HSE06 gives a W vacancy defect in 2H-tungsten ditelluride a double acceptor level (1-/2-) above Ev of 1.08 eV and a double acceptor level (1-/2-) below Ec of 0.16 eV.
HSE06 predicts that a vacancy–Hf defect pair (Vac_O–Hf_Al) in rhombohedral lanthanum aluminate (space group R-3c) has a triple donor level (3+/2+) above Ev of 2.85 eV, a triple donor level (3+/2+) below Ec of 2.61 eV, a double donor level (2+/1+) above Ev of 3.48 eV, a double donor level (2+/1+) below Ec of 1.99 eV, a donor level (1+/0) above Ev of 5.03 eV and a donor level (1+/0) below Ec of 0.43 eV.
HSE06 predicts that O vacancy in La6WO12 (space group R-3) (site 18f at 0.04 0.81 0.4) (remark: further charges may be stable) has a double donor level (2+/1+) above Ev of 3.66 eV and a double donor level (2+/1+) below Ec of 0.91 eV.
HSE06 gives a Be vacancy defect in BeZnSn2As4 (space group I-4) (remark: further charges may be stable) a donor level (1+/0) above Ev of 0.16 eV, a donor level (1+/0) below Ec of 0.99 eV, a transition level (0/2-) above Ev of 0.35 eV and a transition level (0/2-) below Ec of 0.80 eV.